DFT results

compound  case  theory  result
product complex of the gas-phase protolysis Rh(EtCp)(cod) + CH3OH → Rh(CH3O)(cod) + EtCpH  singlet; EtCpH: 1-ethylcyclopentadiene, cod: 1,5-cyclooctadiene  ωB97X-D3(BJ)  entropy at 298 K and 1 bar relative to the separated reactants -157.9 J/(mol K); total Hirshfeld charge on the first reactant's atoms 0.28 e
reactant complex of the gas-phase ligand exchange Hf(N(CH3)2)4 + SiCl4 → Hf(N(CH3)2)3Cl + SiCl3N(CH3)2  singlet  ωB97X-D3(BJ)  entropy at 298 K and 1 bar relative to the separated reactants -224.7 J/(mol K); Hf-Cl distance (additional bond between the two reactants) 2.83 Å; Hf-Cl Mayer bond order (additional bond between the two reactants) 0.29; total Hirshfeld charge on the first reactant's atoms 0.04 e
product complex for the gas-phase ligand-exchange reaction WH₂(O)F₂ + AlH₃ → WH₃(O)F + AlH₂F  singlet  ωB97X-D3(BJ) (ωB97X-V for some structures)  entropy at 298 K and 1 bar relative to the separated reactants -148.5 J/(mol K)
gas-phase adduct of NiCl₂ with CH₃CH₂OH preceding protonolysis to Ni(CH₃CH₂O)Cl and HCl  triplet  ωB97X-D3(BJ)  entropy at 298 K and 1 bar relative to the separated reactants -136.5 J/(mol K); total Hirshfeld charge on the first reactant's atoms -0.23 e; net spin population on the first reactant's atoms 1.94
the reactant complex of the gas-phase ligand exchange MoHCp(CO)3 + Al(CH3)3 → MoH(CH3)(CO)3 + Al(CH3)2Cp  singlet  ωB97X-D3(BJ)  entropy at 298 K and 1 bar relative to the separated reactants -170.1 J/(mol K); H-Al distance (additional bond between the two reactants) 1.93 Å; H-Al Mayer bond order (additional bond between the two reactants) 0.15; total Hirshfeld charge on the first reactant's atoms 0.24 e
TaI₅···GeH₃ pre-reaction complex for gas-phase abstraction leading to TaI₄ + GeH₃I  doublet  ωB97X-D3(BJ)  entropy at 298 K and 1 bar relative to the separated reactants -148.6 J/(mol K); Ta-Ge distance (additional bond between the two reactants) 3.41 Å; Ta-Ge Mayer bond order (additional bond between the two reactants) 0.19; Ta-H distance (additional bond between the two reactants) 2.09 Å; Ta-H Mayer bond order (additional bond between the two reactants) 0.24; total Hirshfeld charge on the first reactant's atoms -0.08 e
reactant complex of the gas-phase oxidative addition Cu(acac) + NH3 → CuH(acac)(NH2)  singlet; acac: acetylacetonate  ωB97X-D3(BJ)  entropy at 298 K and 1 bar relative to the separated reactants -127.1 J/(mol K); total Hirshfeld charge on the first reactant's atoms -0.19 e
reactant complex of the gas-phase protolysis Pt(CH3O)(MeCp)(CH3)2 + CH3OH → Pt(CH3O)2(MeCp)(CH3) + CH4  singlet  ωB97X-D3(BJ)  entropy at 298 K and 1 bar relative to the separated reactants -153.7 J/(mol K); total Hirshfeld charge on the first reactant's atoms 0.10 e
the reactant complex of the gas-phase ligand exchange TaH(CH3)3Cl + BH3 → TaH2(CH3)3 + BH2Cl  singlet  ωB97X-D3(BJ)  entropy at 298 K and 1 bar relative to the separated reactants -167.8 J/(mol K); Ta-B distance (additional bond between the two reactants) 2.26 Å; Ta-B Mayer bond order (additional bond between the two reactants) 0.69; Ta-H distance (additional bond between the two reactants) 2.09 Å; Ta-H Mayer bond order (additional bond between the two reactants) 0.28; H-B distance (additional bond between the two reactants) 1.25 Å